InGaZnO4 (amorphous), O atom (bonded to 2 In, 1 Ga and 1 Zn; 3.26 Å from the defect) at an O vacancy holding one H (charge +1; as H on metal; the missing O was bonded to 3 In and 1 Ga; nearest metals In at 1.9 Å, In at 2.1 Å, Ga at 2.4 Å, In at 2.4 Å and Ga at 3.3 Å)
functional: r²SCAN
remark: not checked against measurements; a learned potential made the glass; includes a lasting rearrangement of the glass; without the cell's charged background, about 0.2 eV higher per unit of positive charge; with the core hole its sign may differ
O 1s binding energy shift in the initial-state approximation, relative to the O mean in the pristine film: 0.44 eV
initial-state O 1s core-level shift (CLS) from the same atom's binding energy in the pristine structure: 0.39 eV